CdGeAsSb (Cc), +2% biaxial strain in the (100) plane by DFT (PBEsol) -> distance from germanium to the furthest atom in its first coordination sphere 2.667 Å, lattice strain Δd/d$_0$ of the (100) planes -1.322 %